Simulation summary

cubic ordered Ga0.75Al0.25P (P-43m), Ar at an interstitial site, ordered phase of the alloy by r²SCAN with HSE06 band edges (remark: the carriers may be the host's own; a lower state may be missing; such peaks were too low in GaN) => Eem (radiative e⁻ capture, initial charge +2) 0.64 eV
Si2CN4 (Aea2), Gd on C's site by r²SCAN with HSE06 band edges (remark: such peaks were too low in GaN; this method missed its lab check on levels) => Eem (radiative e⁻ capture, initial charge 0) 1.63 eV
tetragonal ordered In0.5Al0.5P (P-4m2), Hf-on-In substitution by r²SCAN with HSE06 band edges + a polaron self-interaction correction (remark: such peaks were too low in GaN; this method missed its lab check on levels) => luminescence band maximum for radiative capture of a hole by the defect with charge 0 1.54 eV